Calculated properties

CdZn2S3 [I-4m2], +3% biaxial strain in the (001) plane
functional: DSH
calculated Eg (direct): 3.122 eV

tetragonal VPd2Au [P4/mmm, #123], under uniaxial strain of +1.5% in the [100] direction
functional: TM
density of states N(E) averaged over approximately EF ± 0.2 eV: 0.871 states/eV per atom
average Fermi velocity: 4.076 10⁵ m/s
E_strain: 2.734 meV/atom
σ (uniaxial, tension positive): 3.419 GPa

Fe2CoPb [F-43m]
functional: PBEsol
θD from elastic constants: 286.1 K

trigonal Ni2CuAl3 [P-3m1, #164], with the lattice vectors of Pd2CuAl3
functional: MACE-MPA-0 (machine-learned potential)
wavenumber of the lowest-lying optical phonon at the Brillouin zone centre (negative if imaginary): 47.99 cm^-1

orthorhombic NbAu2 [Immm, #71]
functional: PET-MAD-S 1.6 (machine-learned potential)
remark: without LO-TO splitting
highest phonon wavenumber at q = 0 (without LO–TO splitting): 183 cm^-1

SiGe3 [R3m], -3% biaxial strain in the (0001) plane
functional: r2SCAN
calculated energy gap: 0.43 eV

monoclinic Sc2In3AlN6 [C2/m, #12]
functional: PBEsol
bulk elastic modulus: 197 GPa

orthorhombic ordered Ge0.25Sn0.625Si0.125 [Cmm2, #35]
functional: SevenNet-0 (machine-learned potential)
atomic volume: 32.6 Å^3/atom

MAX-phase Ti2CGe, +1.5% equibiaxial strain in (10-10), other strain components zero
functional: HSE03
density of states N(E) averaged over approximately EF ± 0.2 eV: 0.326 states/eV per atom
E_strain: 7.722 meV/atom
mean biaxial stress (tension positive): 6.036 GPa

hexagonal SrAuP [P-6m2, #187]
functional: SCAN
remark: doubtful: it includes the strain energy of another functional's geometry
ΔEf: -1.11 eV per atom

SrMg2H6 [P4/mmm], at 8 GPa
functional: optB86b-vdW
wavenumber of the lowest-lying optical phonon at the Brillouin zone centre (negative if imaginary): -74.23 cm^-1

Sc2Si [P-3m1]
functional: optPBE-vdW
atomic volume: 24.7 Å^3/atom